Crystal	Space group	Method	Remark	Enthalpy of mixing ΔH_mix from the Fmm2 end members Na3SbS2Se2 and K3SbS2Se2 [meV atom⁻¹]
KNa2SbS2Se2	Fmm2, No. 42	HSE12s	doubtful: it includes the strain energy of another functional's geometry	-20.80